Calculations on the gas-phase reaction TiF(OH)3 → TiF(OH)2 + OH with ωB97M-V//PBE0-D3(BJ) (remark: not checked against measurements) yield a bond dissociation enthalpy at 298 K of 427.2 kJ/mol, a Gibbs energy of reaction at 298 K and 1 bar of 378 kJ/mol, a Gibbs energy of reaction at 500 K and 1 bar of 346 kJ/mol and a Gibbs energy of reaction at 700 K and 1 bar of 315 kJ/mol.
Calculations on the gas-phase reaction Y(iPr)3 → Y(iPr)2 + iPr with ωB97M-V//PBE0-D3(BJ) (remark: not checked against measurements) yield a bond dissociation enthalpy at 298 K of 256.3 kJ/mol, a Gibbs energy of reaction at 298 K and 1 bar of 203 kJ/mol, a Gibbs energy of reaction at 500 K and 1 bar of 164 kJ/mol and a Gibbs energy of reaction at 700 K and 1 bar of 126 kJ/mol.
With ωB97M-V//PBE0-D3(BJ) in PySCF, we obtain for the gas-phase reaction Ga(NH2)2(NMe2) → Ga(NH2)(NMe2) + NH2 (remark: not checked against measurements) a bond dissociation enthalpy at 298 K of 378.4 kJ/mol.
With CCSD(T)//PBE0-D3(BJ), we obtain for the gas-phase reaction AlMe2(NH2) → AlMe(NH2) + Me (remark: not checked against measurements) a bond dissociation enthalpy at 298 K of 348.5 kJ/mol.